DFT results

Task: estimate the r²SCAN result for an O atom (bonded to 3 In; 3.04 Å from the defect) at an O vacancy holding two H (charge +2; as one H on metal and a hydroxyl; the missing O was bonded to 3 In and 1 Zn; nearest metals In at 1.9 Å, In at 2.3 Å, Zn at 2.6 Å, In at 2.8 Å and In at 3.4 Å) in amorphous In-Ga-Zn-O (In:Ga:Zn = 10:1:1) (remark: not checked against measurements; a learned potential made the glass; without the cell's charged background, about 0.2 eV higher per unit of positive charge; with the core hole its sign may differ).
Answer: initial-state ΔBE(O 1s) vs. the O mean in the defect-free film 0.22 eV and defect-induced initial-state shift in the O 1s binding energy of the same atom 0.22 eV

Q: What does LAK on r²SCAN geometries give for a Ga atom (bonded to 5 O at 1.85 to 1.99 Å) in amorphous In-Ga-Zn-O (In:Ga:Zn = 3:1:1) (quenched structure 2, no defects) (remark: such values missed their lab check; a learned potential made the glass; the sign means little, as η is near 1)?
A: The nuclear quadrupole coupling constant C_Q of ⁷¹Ga is -14.7 MHz.

Task: estimate the LAK result for a Pt(111)/amorphous HfO2/Pt(111) MIM structure (IF1) (remark: one small model of the interface; run without spin; the same calculation in HSE06 failed its lab check).
Answer: Φ_Bn = E_C(oxide) − E_F(metal) 2.77 eV

Q: What does RPBE//rev-vdW-DF2 give for SiF4 on the Ru/Si-terminated CsCl-type RuSi(110) surface (remark: the same calculation in rev-vdW-DF2 missed its lab check)?
A: The E_ad (negative = bound) is 0.10 eV and the formation energy relative to HF(g), SiH4(g) and H2(g) is -4.53 eV.